compound & space group & theory & remark & calculated band gap [eV] \\
\hline
AgSmSrBaO₅ & Pmc2₁ & HSE06 & 4f levels left out & 2.42 \\
SrY3Si4 & Pmmn & r2SCAN+rVV10 & - & 0.00 \\